DFT results

Compound	Space group	Functional	Magnetic moment [μB/atom]
MoRu₂Cu intermetallic	#225	DFT-r2SCAN	0.00
titanium nickel nitride Ti₅NiN	#11	DFT-r2SCAN	0.00
titanium nickel germanide Ti₂NiGe₂	#26	DFT-r2SCAN	0.00
L10 TaIr	-	DFT-r2SCAN	0.00